Q: What does DFT-LDA give for Sb substituting for S in Cu2STe [P4mm] (12.5% Sb)?
A: The DOS within ~0.4 eV of E_F is 0.495 states/eV per atom.

Task: estimate the GGA-PBEsol result for PdAuPb8 [#21].
Answer: average bond length from Pd to its 8 closest atoms 2.882 angstrom

Q: What does GGA-PBEsol give for a V_Ir^0 center in a sheet of IrO2 (oxygen-rich, 36 atoms/cell)?
A: The E_f is -1.57 eV.

Task: estimate the PBEsol+D3 result for CsLuS2 (11-20) [#194] (slab thickness = 5.9 Å).
Answer: E_vac − E_VBM 3.53 eV

Q: What does GGA-PBEsol give for a neutral Li vacancy in LiF [Fm-3m] (54-atom cell)?
A: The net spin magnetic moment per cell is 1 μ_B and the largest on-site spin moment is 0.086 μ_B.

Q: What does optB88-vdW give for BaSnPCl [#160]?
A: The calculated direct gap E_g,dir is 1.173 eV.

Q: What does GGA-PBEsol give for a neutral Si-on-Ge antisite in GeSiCSn [P3m1] (36-atom cell)?
A: The DOS within ~0.4 eV of E_F is 0.096 states/eV per atom.

Task: estimate the SCAN result for a Bi_Sb^0 center in a sheet of BiSbTe3 (pure-element reservoirs, 20-atom supercell) (remark: doubtful: it includes the strain energy of another functional's geometry).
Answer: E_f -0.15 eV

Task: estimate the revPBE result for a two-dimensional structure of TiMoTe3Se.
Answer: DOS within ~0.4 eV of E_F 0.643 states/eV per atom

Task: estimate the GGA-PBE result for a Sb_Ge center (site 1 of 2) in GeSi2N4 [#6] (sublattice concentration 1/4).
Answer: a-axis lattice constant 7.926 angstrom, unit-cell parameter b 3.010 angstrom, c-axis lattice parameter 7.920 angstrom, average nearest-neighbor distance at the 4-coordinate dopant site 2.044 angstrom and change in average atomic volume 3.846 %

Q: What does GGA-PBE give for a V_Ga^0 center (next to 2 S and 2 Te) in Ga2Te2S [#9] (calculated in a cell of 40 atoms) (remark: doubtful: the moment doesn't fit the electron count, so bands are partly filled on this k-mesh)?
A: The net spin magnetic moment per cell is 0.651 μ_B and the largest on-site spin moment is 0.098 μ_B.

Q: What does PET-OMat-S (machine-learned potential) give for CoNiSi4 (11-20) [#166] (slab thickness = 3.8 Å)?
A: The surface energy σ is 1.45 J/m².